* Mg₂AlSbN₄ in Pmn2₁, no. 31: GW (G₀W₀@PBEsol) calculated smallest valence-to-conduction band gap at the same k-point 3.221 eV
* Mn2RuGaN in P4/mmm: PBEsol atomic volume 11.2 A^3/atom